## BaSrNH (P63mc), on the lattice of BaCaNH
r2SCAN results
computed smallest direct gap: 1.550 eV

## Cr2Co5Ni (I4/mmm)
AM05 results
net magnetic moment: 0.42 μB per atom

## Ga<sub>2</sub>Al<sub>4</sub>AsP<sub>5</sub> (P3m1)
r2SCAN results
hole mass (harmonic mean over directions): 0.356 m_e
shear modulus (Hill average): 52.14 GPa
Young's modulus (Hill average): 130.4 GPa
elastic constant C11: 165.7 GPa
elastic constant C12: 52.90 GPa

## YLu<sub>2</sub>Ag<sub>3</sub> (P4/mmm)
SevenNet-l3i5 (machine-learned potential) results
elastic constant C44: 30.38 GPa
Poisson's ratio (Hill average): 0.352
longitudinal speed of sound in a polycrystal: 3.343 km/s
transverse speed of sound in a polycrystal: 1.597 km/s
elastic Debye temperature: 187.4 K

## ScAg<sub>2</sub>O<sub>4</sub> (I4<sub>1</sub>/a), +2% biaxial strain in the (001) plane
mBEEF results
remark: doubtful: the average over energy may be far from the value at the Fermi level itself, and can even change the other way
density of states within about 0.4 eV of the Fermi level: 0.517 states/eV per atom

## CaPbTe2 (P4/mmm)
PBEsol results
lattice constant a: 4.516 Å
lattice constant c: 6.377 Å
density: 6.418 g/cm³
mean distance to the nearest neighbour: 3.188 Å

## tetragonal double perovskite Sr<sub>2</sub>ZnWO<sub>6</sub>
GAM results
median energy of the optical transitions: 7.061 eV

## NbRuCoPt (Pmmm), -1.5% biaxial strain in the (001) plane
SCAN results
density of states within about 0.2 eV of the Fermi level: 0.478 states/eV per atom
mean Fermi velocity: 4.834 10⁵ m/s